WC gives SnZrBa2O6 (space group P4/mmm) ((100) in-plane biaxial strain of +3%) an elastic strain energy of 26.07 meV atom⁻¹ and an average of the two in-plane principal stresses (tension taken as positive) of 9.036 GPa.
PBEsol predicts that Ba2ZrTiO6 (space group P4mm) (+1.5% biaxial strain in the (001) plane) has an elastic strain energy of 5.931 meV atom⁻¹ and an average of the two in-plane principal stresses (tension taken as positive) of 4.765 GPa.
PET-OMat-S (machine-learned potential) gives Al2NiRh (space group P4/mmm) (biaxially strained by -3.6% in the (001) plane, cell otherwise fixed) an elastic strain energy of 42.43 meV atom⁻¹ and an average of the two in-plane principal stresses (tension taken as positive) of -16.19 GPa.
EAM (force field) predicts that Mo2W (space group P-3m1) (uniaxial strain ε = -1.2% along [0001]) has an elastic strain energy of 2.479 meV atom⁻¹ and an axial stress under uniaxial loading (tensile positive) of -4.249 GPa.
LDA gives B2 CuZr ((001) in-plane biaxial strain of -1.5%) (remark: doubtful) an elastic strain energy of 0.072 meV atom⁻¹.
PBE gives ordered PbZr0.5Ti0.5O3 (space group P4mm) (uniaxial strain ε = +1% along [100]) an elastic strain energy of 0.505 meV atom⁻¹ and an axial stress under uniaxial loading (tensile positive) of 0.942 GPa.
PET-OMAD-S (machine-learned potential) predicts that Al8Cu3Pt (space group C222) ((100) in-plane biaxial strain of -2%) has an elastic strain energy of 6.550 meV atom⁻¹ and an average of the two in-plane principal stresses (tension taken as positive) of -3.502 GPa.
PBEsol predicts that layered hexagonal aluminum nitride ((10-10) in-plane biaxial strain of +1.5%) has an elastic strain energy of 3.985 meV atom⁻¹ and an average of the two in-plane principal stresses (tension taken as positive) of 4.537 GPa.
PET-OMat-S (machine-learned potential) predicts that ordered Si0.5Ge0.25Sn0.25 (space group P3m1) (uniaxial strain ε = +1.5% along [11-20]) has an elastic strain energy of 1.483 meV atom⁻¹ and an axial stress under uniaxial loading (tensile positive) of 1.312 GPa.
PET-OMat-S (machine-learned potential) gives a sheet of HfTaSe4 (-1% biaxial strain in its plane) an elastic strain energy of 2.075 meV atom⁻¹ and an average in-plane stress (tensile positive) of -0.898 N/m.
MACE-MPA-0+D3(BJ) (machine-learned potential) gives Mg2ZnCl6 (space group C2/m) (-2% biaxial strain in the (001) plane) an elastic strain energy of 5.441 meV atom⁻¹ and an average of the two in-plane principal stresses (tension taken as positive) of -2.074 GPa.
SevenNet-0 (machine-learned potential) gives Cu2PbSnTe4 (space group I-4) (+0.8% biaxial strain in the (100) plane) an elastic strain energy of 0.326 meV atom⁻¹ and an average of the two in-plane principal stresses (tension taken as positive) of 0.197 GPa.
PET-MAD-S 1.6+D3(BJ) (machine-learned potential) gives CuNaSe (space group P4/nmm) ((110) in-plane biaxial strain of +0.8%) an elastic strain energy of 0.583 meV atom⁻¹ and an average of the two in-plane principal stresses (tension taken as positive) of 0.629 GPa.
r2SCAN gives GaInO3 (space group Cm) (uniaxial strain ε = -2% along [010]) (remark: doubtful: it includes the strain energy of another functional's geometry) an elastic strain energy of 2.813 meV atom⁻¹.
r2SCAN gives MgHg2SeTe2 (space group P3m1) (+1.5% shear strain between [0001] and [11-20]) an elastic strain energy of 0.277 meV atom⁻¹ and a shearing stress of 0.179 GPa.
SevenNet-l3i5 (machine-learned potential) predicts that Al2Ga3InN6 (space group Pm) (uniaxial strain ε = -1% along [010]) has an elastic strain energy of 0.841 meV atom⁻¹ and an axial stress under uniaxial loading (tensile positive) of -2.299 GPa.